Computed values

At the HSE06 level, V_Ba[0] (9-fold site) in Ba8Bi5Se (I-4, No. 82) (28-atom supercell) shows a density of states within about 0.4 eV of the Fermi energy of 0.602 states/eV per atom.

At the PBEsol level, Y_Ca in CaAg2 (Imma, No. 74) (1/8 substitution) shows a density of states within about 0.4 eV of the Fermi energy of 0.454 states/eV per atom.

At the r2SCAN level, S_Sb in BaZn2Sb2 (I4/mmm, No. 139) (1/10 substitution) shows a density of states within about 0.4 eV of the Fermi energy of 0.152 states/eV per atom.

At the r2SCAN level, Mn6Ga5Al (Cmmm, No. 65) shows a density of states within about 0.4 eV of the Fermi energy of 0.473 states/eV per atom, a spin polarisation of the electronic states near the Fermi level of -23.74 % and a largest single-site spin moment (m_max) of 3.035 μ_B.

According to TM, V_Pt[0] (site 2 of 2) in Pt2Ni12Si7 (P-6, No. 174) (42-atom supercell) has a density of states within about 0.4 eV of the Fermi energy of 0.451 states/eV per atom.

According to HSE06, V3N2 (R-3c) has a density of states within about 0.4 eV of the Fermi energy of 0.469 states/eV per atom.

At the PBEsol level, IrB (Cmcm, No. 63) shows a density of states within about 0.4 eV of the Fermi energy of 0.128 states/eV per atom.

According to HISS, Au_Ni (site 2 of 2) in Pt2Ni3Cu5 (P-6m2, No. 187) (x_Au = 16.7%) has a density of states within about 0.4 eV of the Fermi energy of 0.253 states/eV per atom and a largest single-site spin moment (m_max) of 1.314 μ_B.

According to HSE06, Co_Ag in B11 TiAg (1/16 substitution) has a density of states within about 0.4 eV of the Fermi energy of 0.344 states/eV per atom.

According to HSE06, Ca2Pd3Si (R-3m, No. 166) has a density of states within about 0.4 eV of the Fermi energy of 0.241 states/eV per atom.

According to r2SCAN, Ta2Nb3Fe (Cm, No. 8) has a density of states within about 0.4 eV of the Fermi energy of 0.966 states/eV per atom, a spin polarisation of the electronic states near the Fermi level of -3.21 %, a shear modulus (VRH average) of 45.69 GPa, a Young's modulus (Voigt–Reuss–Hill average) of 126.1 GPa, a largest single-site spin moment (m_max) of 1.983 μ_B and a ΔE_mix vs. C2/m Ta5Fe and C2/m Nb5Fe of 15.78 meV atom⁻¹.

According to HSE06, V_Fe[0] in NbFe4Pd (F-43m, No. 216) (24-atom supercell) has a density of states within about 0.4 eV of the Fermi energy of 0.533 states/eV per atom, a spin polarisation of the electronic states near the Fermi level of -27.06 %, a total magnetization of the cell of 37.82 μ_B and a largest single-site spin moment (m_max) of 3.122 μ_B.

At the SOGGA level, Al_Ge in ordered SrZnGe0.5Sn0.5 (P-6m2, No. 187) (1/4 substitution) shows a density of states within about 0.4 eV of the Fermi energy of 0.342 states/eV per atom.

At the HSE06 level, TaNi3 (Pm-3n, No. 223) shows a density of states within about 0.4 eV of the Fermi energy of 0.524 states/eV per atom.

According to HSE06, Pt_Rh[0] in Mg3RhPt2In3 (P31m, No. 157) (54-atom supercell) has a density of states within about 0.4 eV of the Fermi energy of 0.359 states/eV per atom.

At the r2SCAN+D3(BJ) level, V_Ge[0] (site 3 of 3) in ScGe3 (Cmcm, No. 63) (32-atom supercell) shows a density of states within about 0.4 eV of the Fermi energy of 0.352 states/eV per atom.

At the BEEF-vdW level, LaPt2Ga (Pnma, No. 62) shows a density of states within about 0.4 eV of the Fermi energy of 0.523 states/eV per atom.

According to PBEsol, Hf_Zr (site 2 of 3) in Zr5N2 (P-1, No. 2) (1/20 substitution) has a density of states within about 0.4 eV of the Fermi energy of 0.700 states/eV per atom.

According to HSE12s, ordered PuSb0.5P0.5 (P4/mmm, No. 123) has a density of states within about 0.4 eV of the Fermi energy of 0.601 states/eV per atom, a spin polarisation of the electronic states near the Fermi level of 90.13 % and a largest single-site spin moment (m_max) of 4.777 μ_B.

At the LDA level, TiMo3S2Se6 (P3m1, No. 156) shows a density of states within about 0.4 eV of the Fermi energy of 0.174 states/eV per atom.

According to r2SCAN+rVV10, substitutional vanadium on the Ta site (site 2 of 2) in Ta4GaGeC2 (P-6m2, No. 187) (1/16 substitution) has a density of states within about 0.4 eV of the Fermi energy of 0.389 states/eV per atom.

At the SOGGA level, V_La[0] in ordered LaRh2Ge1.5Si0.5 (P-4m2, No. 115) (30-atom supercell) shows a density of states within about 0.4 eV of the Fermi energy of 0.590 states/eV per atom.

According to HSEsol, YCoIn5 (P4/mmm, No. 123) has a density of states within about 0.4 eV of the Fermi energy of 0.305 states/eV per atom.

According to PBEsol, RuPdP (F-43m, No. 216) has a density of states within about 0.4 eV of the Fermi energy of 0.435 states/eV per atom.

At the r2SCAN level, Sb_Nb in Nb2AlC MAX phase (P6_3/mmc, No. 194) (1/16 substitution) shows a density of states within about 0.4 eV of the Fermi energy of 0.379 states/eV per atom.

At the SCAN+rVV10 level, Sr2Pd5Au5 (Pmmm, No. 47) shows a density of states within about 0.4 eV of the Fermi energy of 0.469 states/eV per atom.

At the MN15-L level, Ti3Nb2W2N7 (P3m1, No. 156) shows a density of states within about 0.4 eV of the Fermi energy of 0.347 states/eV per atom.

According to r2SCAN, Sr3FeN3 (P6_3/m, No. 176) has a density of states within about 0.4 eV of the Fermi energy of 0.212 states/eV per atom and a largest single-site spin moment (m_max) of 1.786 μ_B.

At the MN15-L level, antiperovskite Ni3ZnC shows a density of states within about 0.4 eV of the Fermi energy of 0.665 states/eV per atom.

At the OFR2 level, PtRh2S4 (I4_1/amd, No. 141) shows a density of states within about 0.4 eV of the Fermi energy of 0.547 states/eV per atom.

At the r2SCAN+SOC level, Pd12In3Sb (P4/mmm, No. 123) shows a density of states within about 0.4 eV of the Fermi energy of 0.589 states/eV per atom.

At the HSE06 level, BaFeP (P4/nmm, No. 129) shows a density of states within about 0.4 eV of the Fermi energy of 0.543 states/eV per atom.